First-principles data

•N≡Si2Ga dangling bond with an added H, near the interface of Si3N4 on polar-face Al0.25Ga0.75N, 1.4 Å deep in a-Si3N4 beyond interface no. 1 (metal-polar Al0.25Ga0.75N(0001)); TASK (remark: one site in one model; one charge is only metastable; the glass itself may hold the carrier; a lower structure may be missing; the defect moves or rebonds away from this site; the carrier is trapped on other atoms nearby; the same calculation in HSE06 missed its lab check); +1/0 CTL relative to the Al0.25Ga0.75N VBM 0.29 eV
nitrogen on the oxygen site near the interface of SiO2 on polar-face Al0.25Ga0.75N, 5.5 Å from the N-face Al0.25Ga0.75N (000-1) interface (interface 2) into the amorphous SiO2, bonded to 2 Si; HSE (remark: one site in one model; not converged with the cell's size; an unsure charge correction; this method missed its lab check); +3/+2 CTL relative to the Al0.25Ga0.75N VBM 0.33 eV; (+3/+2) charge transition level below the CBM of Al0.25Ga0.75N 3.39 eV; trap energy E_T − E_V for the +3/+2 transition, with respect to the a-SiO2 valence band 1.16 eV; E_CBM(a-SiO2) − ε(+3/+2) 6.31 eV
N_O defect near the Al2O3-on-Al0.25Ga0.75N(0001) interface, 4.7 Å from the Ga-face Al0.25Ga0.75N (0001) interface (interface 1) into the amorphous Al2O3, bonded to 3 Al; TASK (remark: one site in one model; a metastable level in HSE06; includes a wider rearrangement of the stack; the same calculation in HSE06 missed its lab check); +2/+1 CTL relative to the Al0.25Ga0.75N VBM 0.76 eV